formula & symmetry & method & result \\
\hline
K2TlLaI6 & #146 & r²SCAN+rVV10 & minimum lanthanum–iodine bond distance d_min 3.17 Å; minimum thallium–iodine bond distance d_min 3.40 Å; minimum potassium–iodine bond distance d_min 3.45 Å \\
CuInTiS4 & #74 & r²SCAN & interband part of Im ε(ω) at a photon energy of 3 eV 6.5; interband part of Im ε(ω) at a photon energy of 5 eV 6.4 \\